| Compound | Method | Log10 of the forward rate constant in s⁻¹ (200 °C) | Log10 of the forward rate constant in s⁻¹ (300 °C) | Log10 of the forward rate constant in s⁻¹ (400 °C) | Log10 of the backward rate constant in s⁻¹ (300 °C, per site at unit coverages) |
|---|---|---|---|---|---|
| SiH2CH2CHCH2* → CH2CHCH2* + SiH2* on Si-terminated CoSi2(111) | harmonic transition-state theory on RPBE//rev-vdW-DF2 | 11.3 | 11.8 | 12.1 | 10.6 |